DFT results

formula & system & theory & remark & ¹¹⁵In C_Q [MHz] & electric-field-gradient (EFG) asymmetry η \\
\hline
amorphous InGaZnO$_4$ cooled from the melt at 3 K/ps & In atom (bonded to 5 O; 2.27 Å from the defect) at an O vacancy (charge +2; the missing O was bonded to 1 In, 1 Ga and 1 Zn; nearest metals Ga at 2.2 Å, In at 2.3 Å, Zn at 2.3 Å, Zn at 2.7 Å and Zn at 3.2 Å) & r2SCAN meta-GGA & such values missed their lab check, which had only other elements; a learned potential made the glass & 236 & 0.61 \\